First-principles data

With rev-vdW-DF2, we obtain for substitutional Ag on the Ti site 1.3 Å below the Si-terminated C49-TiSi2(021) surface (a < c < b, off-site Ag after relaxation) (remark: the real surface would probably be partly covered by its own adatoms) a z(Ag) − z(top atoms of clean surface) of 0.10 Å, a distance of Ag from the ideal lattice position of 1.41 Å, a r(Ag–nearest Si) of 2.54 Å, an atoms-in-molecules (AIM) charge of silver of -0.16 e and a maximum relaxation distance of any host atom of 0.24 Å.